Simulation summary

formula	case	theory	remark	result
two Sc atoms substituting for Ga, paired, at the 180° domain wall on (213̄0) in wurtzite GaN	an IDB* with a kink every 2½ cells, whose step moves those kinks, charge 0, defect at (0.333, 0.667, 0) and (-0.333, 0.333, -0.5) of the non-polar parent's cell, one defect per 87 Å² of wall	PBEsol on r²SCAN+rVV10 geometries	not checked against measurements	defect–domain-wall binding energy (positive = attractive) 0.222 eV; magnitude of ΔE between the domains on either side of the wall 0.000 eV
Y substituting for Hf at the 180° domain wall on (010) in ferroelectric orthorhombic (Pca2_1) HfO₂	with the tetragonal pattern kept and the polar layers in register, charge -1, defect at (0, 0, 0) of the non-polar parent's cell, one defect per 53 Å² of wall	HSE06 on r²SCAN+rVV10 geometries	not checked against measurements; uncorrected for its images' field, which can attract the wall	defect–domain-wall binding energy (positive = attractive) 0.022 eV; magnitude of ΔE between the domains on either side of the wall 0.001 eV
Y on the Hf sublattice paired with a missing O atom at the 180° ferroelectric domain wall on (100) in polar orthorhombic (Pca2₁) Hf₀.₅Zr₀.₅O₂	with the tetragonal pattern reversed and the polar layers in register, cations ordered in planes that alternate along c, charge +1, defect at (0, 0, 0) and (-0.25, -0.25, 0.25) of the non-polar parent's cell, 3-fold O site, one defect per 51 Å² of wall	LDA on r²SCAN+rVV10 geometries	not checked against measurements; the wall doesn't stay at some places; the wall slides freely from some places; the wall is held partway through a step, so it depends on the defects' spacing; uncorrected for its images' field, which can attract the wall	defect–domain-wall binding energy (positive = attractive) 0.991 eV
Sr substituting for Hf at the 180° domain wall on (010) in ferroelectric orthorhombic (Pca2_1) Hf₀.₅Zr₀.₅O₂	with the tetragonal pattern reversed and the polar layers in register, which is locally Pbca, cations ordered in planes that alternate along c, charge -2, defect at (0, 0, 0) of the non-polar parent's cell, one defect per 53 Å² of wall	r²SCAN+rVV10	not checked against measurements; uncorrected for its images' field, which can attract the wall	defect–domain-wall binding energy (positive = attractive) 0.101 eV; magnitude of ΔE between the domains on either side of the wall 0.000 eV
wurtzite AlN with Si on an Al site and C on an N site, paired, at the 180° domain wall on (213̄0)	an IDB* with a kink every 2½ cells, whose step moves those kinks, charge 0, defect at (0.333, 0.667, 0) and (0.333, 0.667, -0.5) of the non-polar parent's cell, one defect per 82 Å² of wall	HSE06 on r²SCAN+rVV10 geometries	not checked against measurements	defect–domain-wall binding energy (positive = attractive) 0.106 eV; magnitude of ΔE between the domains on either side of the wall 0.745 eV
Mg_Ti–V_O defect complex at the 180° (100) domain wall in tetragonal BaTiO₃	with a and b clamped to SrTiO3, charge 0, defect at (0.5, 0.5, 0.5) and (0.5, 0.5, 0) of the non-polar parent's cell, one defect per 65 Å² of wall	r²SCAN+rVV10	not checked against measurements; the defect partly reverses its neighbours	defect–domain-wall binding energy (positive = attractive) 0.028 eV; magnitude of ΔE between the domains on either side of the wall 0.031 eV
(213̄0) 180° domain wall decorated with a nitrogen vacancy in wurtzite AlN	an IDB* with a kink every 2½ cells, whose step moves those kinks, charge +1, one defect per 82 Å² of wall	r²SCAN+rVV10	not checked against measurements; uncorrected for its images' field, which can attract the wall	defect–domain-wall binding energy (positive = attractive) 0.230 eV; magnitude of ΔE between the domains on either side of the wall 0.000 eV
As replacing N at the 180° (101̄0) DW in wurtzite-phase GaN	the zigzag inversion boundary IDB*, charge 0, one defect per 99 Å² of wall	r²SCAN+rVV10	not checked against measurements	defect–domain-wall binding energy (positive = attractive) 0.025 eV; magnitude of ΔE between the domains on either side of the wall 0.000 eV
P replacing N at the 180° (213̄0) DW in wurtzite-phase AlN	an IDB* with a kink every 2½ cells, whose step moves those kinks, charge 0, one defect per 82 Å² of wall	r²SCAN+rVV10	not checked against measurements; a deeper place may be missing	defect–domain-wall binding energy (positive = attractive) 0.058 eV
La on the Hf sublattice paired with a missing O atom at the 180° ferroelectric domain wall on (010) in polar orthorhombic (Pca2₁) HfO₂	with the tetragonal pattern reversed and the polar layers in register, which is locally Pbca, charge +1, defect at (0, 0, 0) and (-0.25, -0.25, 0.25) of the non-polar parent's cell, 3-fold O site, one defect per 53 Å² of wall	LDA on r²SCAN+rVV10 geometries	not checked against measurements; uncorrected for its images' field, which can attract the wall	defect–domain-wall binding energy (positive = attractive) -0.012 eV; magnitude of ΔE between the domains on either side of the wall 0.000 eV
Si substituting for Hf at the 180° domain wall on (010) in ferroelectric orthorhombic (Pca2_1) Hf₀.₅Zr₀.₅O₂	with the tetragonal pattern reversed and the polar layers in register, which is locally Pbca, cations ordered in planes that alternate along c, charge 0, defect at (0, 0, 0) of the non-polar parent's cell, one defect per 53 Å² of wall	r²SCAN on r²SCAN+rVV10 geometries	not checked against measurements	defect–domain-wall binding energy (positive = attractive) 0.013 eV; magnitude of ΔE between the domains on either side of the wall 0.000 eV
vacancy of oxygen at the 180-degree domain wall on (010) in polar orthorhombic (Pca21) Hf₀.₅Zr₀.₅O₂	with the tetragonal pattern kept and the polar layers in register, cations ordered in planes that alternate along c, at +1% biaxial strain across the polar axis, charge +2, defect at (0.25, 0.75, 0.25) of the non-polar parent's cell, 3-fold O site, one defect per 53 Å² of wall	PBEsol on r²SCAN+rVV10 geometries	not checked against measurements; the periodic cell distorts the wall's potential step; the wall slides freely from some places; the wall is held partway through a step, so it depends on the defects' spacing; uncorrected for its images' field, which can attract the wall	defect–domain-wall binding energy (positive = attractive) 0.485 eV
O replacing N at the 180° (101̄0) DW in wurtzite-phase AlN	the zigzag inversion boundary IDB*, at +2% biaxial strain across the polar axis, charge +1, one defect per 93 Å² of wall	LDA on r²SCAN+rVV10 geometries	not checked against measurements; uncorrected for its images' field, which can attract the wall	defect–domain-wall binding energy (positive = attractive) 0.114 eV; magnitude of ΔE between the domains on either side of the wall 0.000 eV
Fe_Ti–V_O defect complex at the 180° (100) domain wall in tetragonal BaTiO₃	with a and b clamped to SrTiO3, charge +1, defect at (0.5, 0.5, 0.5) and (0.5, 0.5, 0) of the non-polar parent's cell, one defect per 65 Å² of wall	r²SCAN on r²SCAN+rVV10 geometries	not checked against measurements; the defect partly reverses its neighbours; uncorrected for its images' field, which can attract the wall	defect–domain-wall binding energy (positive = attractive) 0.023 eV; magnitude of ΔE between the domains on either side of the wall 0.027 eV
vacancy of oxygen at the 180-degree domain wall on (010) in polar orthorhombic (Pca21) HfO₂	with the tetragonal pattern reversed and the polar layers in register, which is locally Pbca, charge +2, defect at (0.25, 0.75, 0.25) of the non-polar parent's cell, 3-fold O site, one defect per 53 Å² of wall	HSE06 on r²SCAN+rVV10 geometries	not checked against measurements; uncorrected for its images' field, which can attract the wall	defect–domain-wall binding energy (positive = attractive) -0.005 eV; magnitude of ΔE between the domains on either side of the wall 0.003 eV
Ca in place of Ba at the 180° domain wall on (100) in tetragonal BaTiO3	with a and b clamped to SrTiO3, charge 0, defect at (0, 0, 0) of the non-polar parent's cell, one defect per 65 Å² of wall	r²SCAN+rVV10	not checked against measurements; the defect partly reverses its neighbours	defect–domain-wall binding energy (positive = attractive) 0.000 eV; magnitude of ΔE between the domains on either side of the wall 0.000 eV
N dopant on the O sublattice at the (100)-plane 180° domain wall in tetragonal PbTiO₃	with a and b clamped to SrTiO3, charge -1, defect at (0.5, 0.5, 0) of the non-polar parent's cell, one defect per 65 Å² of wall	HSE06 on r²SCAN+rVV10 geometries	not checked against measurements; uncorrected for its images' field, which can attract the wall	defect–domain-wall binding energy (positive = attractive) 0.159 eV; magnitude of ΔE between the domains on either side of the wall 0.002 eV
substitutional Mg–Hf pair on Ga sites at the 180° (101̄0) domain wall of wurtzite GaN	the zigzag inversion boundary IDB*, charge 0, defect at (0.333, 0.667, 0) and (-0.667, -0.333, 0) of the non-polar parent's cell, one defect per 99 Å² of wall	r²SCAN+rVV10	not checked against measurements	defect–domain-wall binding energy (positive = attractive) 0.160 eV; magnitude of ΔE between the domains on either side of the wall 0.000 eV
Al on the Hf sublattice paired with a missing O atom at the 180° ferroelectric domain wall on (010) in polar orthorhombic (Pca2₁) Hf₀.₅Zr₀.₅O₂	with the tetragonal pattern kept and the polar layers in register, cations ordered in planes that alternate along c, charge +1, defect at (0, 0, 0) and (0.25, -0.25, -0.25) of the non-polar parent's cell, 3-fold O site, one defect per 53 Å² of wall	r²SCAN+rVV10	not checked against measurements; the wall slides freely from some places; the wall is held partway through a step, so it depends on the defects' spacing; uncorrected for its images' field, which can attract the wall	defect–domain-wall binding energy (positive = attractive) 0.279 eV
interstitial Li at the 180° domain wall on (010) in polar orthorhombic (Pca21) Hf0.5Zr0.5O2	with the tetragonal pattern reversed and the polar layers in register, which is locally Pbca, cations ordered in planes that alternate along c, charge +1, defect at (0, 0, 0.5) of the non-polar parent's cell, one defect per 53 Å² of wall	PBEsol on r²SCAN+rVV10 geometries	not checked against measurements; uncorrected for its images' field, which can attract the wall	defect–domain-wall binding energy (positive = attractive) -0.002 eV; magnitude of ΔE between the domains on either side of the wall 0.000 eV
La in place of Hf paired with a vacancy of O at the 180° domain wall on (100) in polar orthorhombic (Pca21) Hf0.5Zr0.5O2	with the tetragonal pattern kept and the polar layers in register, cations ordered in planes that alternate along c, charge +1, defect at (0, 0, 0) and (0.25, -0.25, -0.25) of the non-polar parent's cell, 3-fold O site, one defect per 51 Å² of wall	HSE06 on r²SCAN+rVV10 geometries	not checked against measurements; the wall slides freely from some places; the fixed cell favours places midway through a step; the wall is held partway through a step, so it depends on the defects' spacing; uncorrected for its images' field, which can attract the wall	defect–domain-wall binding energy (positive = attractive) 0.235 eV
Mg_Ti–V_O defect complex at the 180° (100) domain wall in tetragonal PbTiO₃	with a and b clamped to SrTiO3, charge 0, defect at (0.5, 0.5, 0.5) and (0.5, 0, 0.5) of the non-polar parent's cell, one defect per 65 Å² of wall	r²SCAN on r²SCAN+rVV10 geometries	not checked against measurements	defect–domain-wall binding energy (positive = attractive) 0.480 eV; magnitude of ΔE between the domains on either side of the wall 0.001 eV
Al in place of Hf paired with a vacancy of O at the 180° domain wall on (100) in polar orthorhombic (Pca21) HfO2	with the tetragonal pattern kept and the polar layers in register, charge +1, defect at (0, 0, 0) and (0.25, -0.25, 0.25) of the non-polar parent's cell, 3-fold O site, one defect per 51 Å² of wall	LDA on r²SCAN+rVV10 geometries	not checked against measurements; the wall slides freely from some places; the fixed cell favours places midway through a step; uncorrected for its images' field, which can attract the wall	defect–domain-wall binding energy (positive = attractive) 0.250 eV
substitutional Sc on the Al site with a paired N vacancy at the 180° domain boundary on the (112̄0) plane in wurtzite AlN	the armchair inversion boundary, charge +1, defect at (0.333, 0.667, 0) and (0.333, 0.667, -0.5) of the non-polar parent's cell, one defect per 107 Å² of wall	HSE06 on r²SCAN+rVV10 geometries	not checked against measurements; uncorrected for its images' field, which can attract the wall	defect–domain-wall binding energy (positive = attractive) 0.187 eV; magnitude of ΔE between the domains on either side of the wall 0.201 eV